With PBEsol on HSE06 geometries, we obtain for Ge_Si–Si_i in diamond cubic silicon (charge +1, spin 1/2, about Cs symmetry, nucleus: Si with 3 Si at 2.37 to 2.39 Å and 1 Ge at 2.42 Å, 2.8 Å from the atom with the most spin) (remark: this charge is never the stable one; the isotropic part lacks core polarization) a ²⁹Si Fermi contact term of -88.8 MHz and an anisotropic ²⁹Si hyperfine constant b (A∥ = a + 2b) of 0.04 MHz.